Q: What does r²SCAN give for ScZrAgIn (space group F-43m, No. 216)?
A: The real part of the relative permittivity at 633 nm is 0.85 and the imaginary part of the dielectric function at 633 nm is 14.

Q: What does r²SCAN give for SrZnAsF (space group P4/nmm, No. 129)?
A: The DOS effective mass m_d* of the conduction band is 0.39 mₑ, the conduction-band effective DOS at 300 K is 6.2e+18 cm⁻³, the E_CB2 − E_CB1 is 0.76 eV, the effective mass of a hole (m*_h) is 0.47 mₑ, the density-of-states mass m_d* for holes is 3.3 mₑ and the effective density of states for holes at T = 300 K is 1.5e+20 cm⁻³.

Q: What does r²SCAN+rVV10 give for Ag2USe3 (space group P21/m, No. 11)?
A: The shortest Ag–Se distance is 2.63 Å and the shortest U–Se distance is 2.79 Å.

Q: What does r²SCAN give for NbFe2B4 (space group Immm)?
A: The imaginary part of the interband dielectric function at 3 eV is 15 and the imaginary part of the interband dielectric function at 5 eV is 11.

Q: What does r²SCAN give for V2Rh3In (space group P4/mmm)?
A: The largest spin magnetic moment in an atom-centered sphere is 1.07 μ_B.

Task: estimate the r²SCAN result for CoPd9Pt2 (space group P4/mmm, No. 123).
Answer: shortest Co–Pd distance 2.71 Å, d_NN(Pd–Pd) 2.71 Å and shortest Pd–Pt distance 2.75 Å

Task: estimate the r²SCAN+rVV10 shifted to the HSE06 gap result for C14H11Br2N (space group P21).
Answer: refractive index at 589 nm in a direction 20° from the a axis 1.66, b-axis refractive index at 589 nm 2.05 and n at 589 nm along the indicatrix axis 25° from the crystallographic c axis 2.20

Q: What does r²SCAN give for Zr5Ga3O (space group P63/mcm, No. 193)?
A: The shear modulus G is 81.7 GPa, the modulus of elasticity in tension is 204 GPa, the transverse contraction ratio is 0.25, the density ρ is 7.08 g cm⁻³, the hydrostatic bulk modulus is 135 GPa and the universal anisotropic index is 0.04.

Task: estimate the r²SCAN+SOC result for BaSnTeO6 (space group P312, No. 149).
Answer: energy separation of the spin-split valence bands 27 meV and spin splitting of the conduction band 0.00 meV

Q: What does r²SCAN give for SrNb4O8 (space group Cm)?
A: The bulk modulus K is 167 GPa.

Q: What does HSE give for Cs4Rb3KBr8 (space group R-3m, No. 166)?
A: The bandgap calculated with spin–orbit coupling (SOC) is 5.35 eV.

Q: What does r²SCAN give for In8Sb (space group I4/mmm)?
A: The imaginary part of the interband dielectric function at 3 eV is 7.6 and the imaginary part of the interband dielectric function at 5 eV is 1.4.

Task: estimate the r²SCAN result for Ti2NbV2B6 (space group Cmmm, No. 65).
Answer: elastic stiffness C44 221 GPa, elastic stiffness C55 278 GPa and elastic stiffness C66 215 GPa

Task: estimate the r²SCAN result for Mg14ZnSb (space group Amm2).
Answer: Zn 3d PDOS at E_F (states/eV/Zn atom) 0.005, Sb 5s PDOS at E_F (states/eV/Sb atom) 0.019 and Sb 5p PDOS at E_F (states/eV/Sb atom) 0.35

Task: estimate the r²SCAN result for RuCuZnGa (space group F-43m, No. 216).
Answer: Fermi-level density of states 0.38 per eV per atom

Q: What does r²SCAN give for Sc2ZnGa5 (space group Pbam)?
A: The Sc 3d PDOS at E_F (states/eV/Sc atom) is 0.55, the Zn 3d PDOS at E_F (states/eV/Zn atom) is 0.011, the Ga 4s PDOS at E_F (states/eV/Ga atom) is 0.047 and the Ga 4p PDOS at E_F (states/eV/Ga atom) is 0.19.

Task: estimate the r²SCAN result for Sc3Al2Ge4 (space group C2/m, No. 12).
Answer: elastic stiffness C11 143 GPa, elastic stiffness C12 43.8 GPa, elastic stiffness C13 45.2 GPa, elastic stiffness C22 158 GPa, elastic stiffness C23 71.5 GPa and elastic stiffness C33 125 GPa

Task: estimate the r²SCAN result for Sc2CuZn3 (space group Pmm2).
Answer: avg. Bader charge (Sc) 1.54 e, avg. Bader charge (Cu) -0.90 e and avg. Bader charge (Zn) -0.73 e

Task: estimate the r²SCAN result for Ta2WRu (space group Fm-3m).
Answer: imaginary part of the interband dielectric function at 3 eV 27 and imaginary part of the interband dielectric function at 5 eV 18

Task: estimate the r²SCAN+rVV10 result for C22H30CdCl2N10O6S2 (space group P-1, No. 2).
Answer: avg. Bader charge (Cd) 1.22 e, avg. Bader charge (C) 0.36 e, avg. Bader charge (O) -0.75 e, avg. Bader charge (N) -0.78 e, avg. Bader charge (H) 0.16 e and avg. Bader charge (S) -0.11 e

Task: estimate the r²SCAN+rVV10 result for C8H4O6U (space group C2/c, No. 15).
Answer: elastic stiffness C46 2.1 GPa

Q: What does r²SCAN give for CoPd6Cu (space group Fm-3m, No. 225)?
A: The formation enthalpy is 0.0 eV/atom.

Q: What does HSE give for aluminum(III) oxide (space group P2/c, No. 13)?
A: The bandgap calculated with spin–orbit coupling (SOC) is 6.30 eV.
When Al2O3 (hR10, R-3c) is measured, the band gap is 8.7 eV (ceramic, >99% purity).

Q: What does r²SCAN give for CaNi4Ir (space group Cmmm, No. 65)?
A: The spectral width of the indefinite-permittivity range is 0.00 eV and the mean interband ε″ (800–2500 nm) is 47.